Simulation summary

| compound | symmetry | system | method | remark | result |
|---|---|---|---|---|---|
| AlGa2N3 | Fmm2 | sheet, 1 layer | r2SCAN+rVV10 | - | average nearest-neighbor distance 1.804 angstrom; out-of-plane distance between the outermost atoms 0.000 angstrom; lattice parameter along the a axis 5.463 angstrom |
| ordered Mg0.2Cd0.8Se0.4Te0.6 (100) | I-4m2 | t_film = 9.0 Å | DFT (PBEsol) | - | average nearest-neighbor distance 2.670 angstrom; film thickness t from the outermost nuclear positions 7.609 angstrom; minimum atomic pair distance r_min 2.534 angstrom |
| In3PAsSb (100) | Imm2 | t_film = 11.1 Å | DFT (PBE) | - | average nearest-neighbor distance 2.657 angstrom; film thickness t from the outermost nuclear positions 9.762 angstrom; minimum atomic pair distance r_min 2.554 angstrom |
| Pd (110) | - | t_film = 8.2 Å | DFT (PBEsol) | - | average nearest-neighbor distance 2.675 angstrom; film thickness t from the outermost nuclear positions 6.692 angstrom; minimum atomic pair distance r_min 2.672 angstrom |
| Ga3TeSeS | - | nanosheet | DFT (PBE) | - | average nearest-neighbor distance 2.460 angstrom; out-of-plane distance between the outermost atoms 5.341 angstrom; lattice parameter along the a axis 7.753 angstrom; lattice parameter b 10.18 angstrom; mean nearest-neighbour (NN) distance of selenium for a coordination number of 3 2.515 angstrom; mean nearest-neighbour (NN) distance of sulfur for a coordination number of 3 2.398 angstrom |
| rock-salt VC (001) | Fm-3m | t_film = 10.3 Å | DFT (r2SCAN) | - | average nearest-neighbor distance 2.013 angstrom; film thickness t from the outermost nuclear positions 8.394 angstrom; minimum atomic pair distance r_min 1.936 angstrom |
| niobium arsenide NbAs2 | C2/m | (100)-oriented surface, t_film = 12.3 Å | DFT (PBE) | - | average nearest-neighbor distance 2.640 angstrom; film thickness t from the outermost nuclear positions 10.65 angstrom; minimum atomic pair distance r_min 2.569 angstrom |
| Ni | Fm-3m | (311) surface, 11.4 Å film | DFT-LDA | - | average nearest-neighbor distance 2.375 angstrom; film thickness t from the outermost nuclear positions 10.09 angstrom; minimum atomic pair distance r_min 2.342 angstrom |
| TaWSe4 | C2/m | sheet, 1 layer | PBE+D3(BJ) | - | average nearest-neighbor distance 2.557 angstrom; out-of-plane distance between the outermost atoms 3.409 angstrom; lattice parameter along the a axis 3.369 angstrom; lattice parameter b 5.841 angstrom |
| barium manganese germanide BaMnGe | P4/nmm | (100)-oriented surface, t_film = 9.9 Å | DFT-LDA | doubtful: this method may have relaxed the cell to another structure than the given one | average nearest-neighbor distance 2.572 angstrom; film thickness t from the outermost nuclear positions 7.458 angstrom; minimum atomic pair distance r_min 2.292 angstrom |
| Pb2SnS2Te (11-20) | P3m1 | t_film = 6.5 Å | DFT (PBE) | - | average nearest-neighbor distance 2.710 angstrom; film thickness t from the outermost nuclear positions 4.566 angstrom; minimum atomic pair distance r_min 2.536 angstrom |
| WTeS | C2/m | nanosheet, 2L | PBE+D3(BJ) | - | average nearest-neighbor distance 2.506 angstrom; out-of-plane distance between the outermost atoms 10.54 angstrom; mean spacing of neighbouring layers 6.628 angstrom |